Calculated properties

| Formula | Space group | Theory | Remark | top zone-centre optical mode [cm^-1] |
|---|---|---|---|---|
| SnSi4CGe4 | Imm2 | DFT (PBE) | without LO-TO splitting | 495 |
| thallium indium phosphide TlInP2 | R3m | DFT (PBE) | without LO-TO splitting | 298 |
| TiV3Al2C2 | P3m1 | PET-OMat-S (machine-learned potential) | without LO-TO splitting | 688 |
| GaIn4As2Sb3 | R3m | PET-OMat-S (machine-learned potential) | without LO-TO splitting | 203 |
| titanium platinum nickel silicide Ti2PtNiSi2 | P21/m | MACE-MPA-0 (machine-learned potential) | without LO-TO splitting | 378 |
| RbLaCl4 | R-3m | DFT (PBE) | without LO-TO splitting | 232 |
| AlGaNP | P3m1 | PET-MAD-S 1.6 (machine-learned potential) | without LO-TO splitting | 701 |
| potassium lanthanum titanium oxide KLaTi2O6 | I-42m | DFT (PBEsol) | without LO-TO splitting | 803 |
| Rh-Co compound RhCo2 | P-3m1 | SevenNet-0 (machine-learned potential) | without LO-TO splitting | 314 |
| Hf2VCN2 | Imm2 | PET-OMat-S (machine-learned potential) | not the ground state; without LO-TO splitting | 647 |
| potassium yttrium fluoride KYF4 | R-3m | SevenNet-l3i5 (machine-learned potential) | without LO-TO splitting | 443 |
| Mn-Fe-Ni compound MnFeNi2 | P4/mmm | MEAM (force field) | doubtful: it relaxed to a cell whose proportions differ from the given one's by over 8%; without LO-TO splitting | 267 |
| TaNbC | P3m1 | PET-OMat-S (machine-learned potential) | without LO-TO splitting | 630 |
| indium gallium selenide In3GaSe4 | Cm | SevenNet-0+D3(BJ) (machine-learned potential) | without LO-TO splitting | 251 |
| Sn2GeSi | R3m | MACE-MPA-0 (machine-learned potential) | without LO-TO splitting | 279 |
| indium gallium sulfide InGaS3 | R3c | DFT (PBEsol) | without LO-TO splitting | 351 |
| yttrium scandium niobium oxide Y2ScNbO7 | Cm | DFT (PBE) | without LO-TO splitting | 852 |
| gadolinium gallium oxide GdGaO3 | C2/m | SevenNet-0 (machine-learned potential) | without LO-TO splitting | 639 |
| GaIn2PAs2 | P3m1 | DFT (PBE) | without LO-TO splitting | 324 |
| Zr-Al-Pb compound Zr4AlPb | P-6m2 | EAM (force field) | without LO-TO splitting | 190 |
| Co2CuAl | C2/c | MACE-MPA-0 (machine-learned potential) | without LO-TO splitting | 370 |
| Bi2Sb2S3Te3 | Cm | PET-OMAD-S+D3(BJ) (machine-learned potential) | without LO-TO splitting | 249 |
| copper indium aluminum oxide Cu2InAlO4 | P-3m1 | MACE-MPA-0 (machine-learned potential) | without LO-TO splitting | 710 |
| scandium niobium indium carbide ScNbInC | P63mc | SevenNet-0 (machine-learned potential) | without LO-TO splitting | 523 |
| GaAl2AsSb2 | P3m1 | DFT (PBE) | without LO-TO splitting | 340 |
| Ag3CuSn2 | Immm | PET-OMat-S (machine-learned potential) | without LO-TO splitting | 149 |
| lead cadmium telluride PbCdTe2 | R-3m | DFT (PBEsol) | without LO-TO splitting | 111 |
| Pd-Au-Sn compound PdAuSn8 | C222 | PET-OMat-S (machine-learned potential) | without LO-TO splitting | 148 |
| indium gallium selenide In5GaSe6 | Cm | SevenNet-l3i5+D3(BJ) (machine-learned potential) | without LO-TO splitting | 246 |
| nickel aluminum arsenide Ni2AlAs | Pmc21 | MACE-MPA-0 (machine-learned potential) | without LO-TO splitting | 309 |
| MoGeSi | I4mm | PET-OMAD-S (machine-learned potential) | without LO-TO splitting | 344 |
| SnSiO4 | C2221 | DFT (PBE) | without LO-TO splitting | 1027 |